formula; symmetry; case; functional; remark; result
NiIrO4; I4_1md; -; r²SCAN; -; magnetization M 0.17 μ_B/atom
OsTe2; Pnnm; oxygen substitutional on tellurium; r²SCAN with HSE06 band edges; further charges may be stable; "ε(2+/0) − E_v 0.03 eV; E_c − ε(2+/0) 1.09 eV; ε(0/1-) − E_v 0.94 eV; E_c − ε(0/1-) 0.19 eV"
BiAl2Se4; P4/nnc; As on Se's site, in the growth that favours it most; r²SCAN+rVV10 with HSE06 band edges; further charges may be stable; defect formation energy E^f for a mid-gap Fermi level 0.69 eV
pyrophyllite dehydroxylate (Al2Si4O11); -; phosphorus substitutional on silicon, Wyckoff site 2i, x = 0.23, y = 0.51, z = 0.7; DD-RSH-CAM; -; "ε(1+/1-) − E_v 7.08 eV; E_c − ε(1+/1-) 2.05 eV"
RbV3O8(010) surface; P2_1/m; outermost layer O (out of VO), subsurface V (out of VO), O, O, RbVO2, O, O and VO, from the bulk band edges; r²SCAN; -; E_vac − E_CBM 5.61 eV
α-SnO; -; complex formed by a nitrogen substitutional on oxygen and a nitrogen substitutional on oxygen; r²SCAN; -; E_bind for (N_O-N_O)′′ from N_O′ + N_O′ (> 0 is attractive) -0.31 eV
YIn3S6; P2_1/m; indium on the sulfur site, on the 2e position, fractional coordinates 0.1, 0.25, 0.45; r²SCAN with HSE06 band edges; "further charges may be stable; From another starting structure this defect rearranged the whole cell, so a lower form exists, its energies are upper limits, and its levels may be wrong"; "number of unpaired electrons (q = +3) 0.00; number of unpaired electrons (q = +2) 1; number of unpaired electrons (q = 0) 1; number of unpaired electrons (q = -1) 0.00"
Nb2Al0.5In0.5C; P63/mmc; random alloy; r²SCAN; -; formation energy from the elements -0.55 eV/atom
CaSn(BO3)2; R-3; hydrogen interstitial defect; r²SCAN with HSE06 band edges; -; "ε(1+/1-) − E_v 4.13 eV; E_c − ε(1+/1-) 1.75 eV"
LiNO3·3H2O; Cmcm; (112) surface, ending in O (out of NO3H) over H, NO2H (out of NO3H) and H, from the bulk band edges; HSE06; -; E_vac − E_CBM 2.67 eV
Cs3BiO3(100) surface; P2_13; outermost layer O, subsurface Cs, BiO and Cs2O, from the bulk band edges; r²SCAN+rVV10; -; E_vac − E_VBM 4.48 eV
LaBiO4; C2/c; chlorine substitutional on oxygen, site (0.16, 0.29, 0.66), multiplicity 8, Wyckoff letter f; r²SCAN with HSE06 band edges; further charges may be stable; "ε(1+/1-) − E_v 2.21 eV; E_c − ε(1+/1-) 0.24 eV"